formula	symmetry	system	functional	remark	result
the fourth intermediate in the aqueous cleavage of the Si-N bond of Si(NH2)2F-NH2 (a cluster model of silicon nitride) by HF with H3O⁺	-	3 further explicit waters, etchant at 1 mol/L, its parts already together, associative path; at this point: adduct	ωB97M-V/SMD//B3LYP-D4	-	Si-N Wiberg bond order (bond to the leaving group) 0.66; intrinsic atomic orbital charge on the central Si 1.86 e; intrinsic atomic orbital charge on the leaving N -1.01 e; Si-O Wiberg bond order (new bond) 0.44
reaction Al(N(CH3)2)2(Cp)* → Al(N(CH3)2)(Cp)* + N(CH3)2* on Al-terminated Al3Ta(110)	-	-	rev-vdW-DF2	this method missed its lab check	activation barrier from the adsorbed reactant 0.59 eV; energy of the transition state relative to the gas-phase reactant -2.49 eV
amorphous InGaZnO4 cooled from the melt at 3 K/ps	-	O atom (bonded to 2 In and 2 Zn; 3.64 Å from the defect) at interstitial H (charge -1; as a hydroxyl; nearest metals Zn at 2.3 Å, Zn at 2.5 Å, In at 2.6 Å, In at 2.6 Å and Ga at 3.0 Å)	LAK on r²SCAN geometries	such values missed their lab check; a learned potential made the glass; it may ionize in a larger cell; metals trap two of the electrons, and in HSE06 such forms are almost never as stable as charge +1	quadrupole coupling C_Q of ¹⁷O 1.43 MHz
the aqueous oxidation of the Si-Si bond of Si(SiH3)(OH)2-SiH3 (a cluster model of silicon) by peracetic acid with HF	-	3 further explicit waters, etchant at 1 mol/L, its parts already together, multistep oxidation	ωB97M-V/C-PCM//B3LYP-D4	this method missed its lab check	Gibbs energy of the reactant complex relative to the separated reactants (25 °C) 12.3 kJ/mol; Gibbs energy of the first transition state relative to the separated reactants (Si-O forms and H transfer, 25 °C) 70.4 kJ/mol; Gibbs energy of the intermediate relative to the separated reactants (adduct, 25 °C) 67.1 kJ/mol; Gibbs energy of the second transition state relative to the separated reactants (Si-O forms, Si-Si breaks, O-O breaks and 3 H transfers, 25 °C) 83.3 kJ/mol; Gibbs energy of the product complex relative to the separated reactants (25 °C) -541.3 kJ/mol
diffusion of subsurface B toward the Al/Sc-terminated Al3Sc(111) surface	-	1.1 at./nm² of B, subsurface-to-surface migration between the most stable sites, starting depth up to 2.15 Å	rev-vdW-DF2	not checked against measurements; a host atom moved far off its site	overall barrier (without zero-point energy) 0.71 eV; zero-point correction to the barrier -0.02 eV; rate prefactor (300 °C) 1e+13 s⁻¹
transition-state structure for N diffusing into the Ta(110) slab	-	nitrogen coverage 1.6 nm⁻², connecting the most favorable sites on the surface and at most 2.15 Å beneath it	rev-vdW-DF2	-	height of N above the clean surface's top atoms -0.29 Å; distance from N to the nearest Ta 1.95 Å; Bader charge of N -1.53 e
the transition state of the gas-phase ligand exchange SiH(CH3)3 + Zn(C2H5)2 → SiH(CH2CH3)(CH3)2 + Zn(C2H5)(CH3)	-	singlet path	ωB97X-D3(BJ)	-	magnitude of the imaginary frequency 253 cm-1; Si-Zn distance (additional bond between the two reactants) 2.44 Å; Si-Zn Mayer bond order (additional bond between the two reactants) 0.27; total Hirshfeld charge on the first reactant's atoms -0.16 e
MoH(a) → Mo(a) + H(a) dissociation step on the Si-terminated (112) facet of tetragonal MoSi2	-	-	r²SCAN+rVV10//rev-vdW-DF2	the same calculation in rev-vdW-DF2 missed its lab check; the barrier may be too low, as DFT didn't follow the whole path	activation barrier from the adsorbed reactant 0.81 eV
amorphous ternary oxide containing indium and gallium in a mole ratio of 1 to 5	-	O atom (bonded to 1 In and 3 Ga; 3.26 Å from the defect) at an O vacancy (charge +2; the missing O was bonded to 3 Ga; nearest metals Ga at 2.0 Å, Ga at 2.2 Å, Ga at 2.3 Å, Ga at 3.2 Å and Ga at 3.9 Å)	r2SCAN	such values missed their lab check; a learned potential made the glass	quadrupole coupling C_Q of ¹⁷O -1.51 MHz; field-gradient asymmetry η 0.36
Al/F co-substituted polar orthorhombic ZrO2, Al at 3.12% of the cation sublattice and F at 1.56% of the anion sublattice	-	zero stress, single Zr31AlO63F SQS cell, homogeneous polarization switching with polar and spacer layers interchanged	HSE06 on r²SCAN+rVV10 geometries	the band's highest image may be no saddle; another path to the same state is lower	theoretical band gap (at the transition state) 6.05 eV
ZrSiO4	I41/amd	Er on Zr's site	r2SCAN	-	unpaired electrons outside 4f shells (charge 0) 1; unpaired electrons outside 4f shells (charge -1) 0.0
Ru(0001) (clean surface)	-	RuO4 adsorbed on a full inhibitor layer of butylphosphonic acid (bound by BuPO3H2 → PC4H10O3* + ½ H2; 5.7 per nm²), lateral cell area: 1.57 nm²	r²SCAN+rVV10	the adsorbed precursor is ionized, so this holds only at about one per cell; the reference layer relaxed to a lower form	shortest distance from the molecule's O to an inhibitor's H 2.33 Å; height of the precursor's Ru above the undisturbed layer's top heavy atom 0.5 Å; net Bader charge of the adsorbed molecule -0.61 e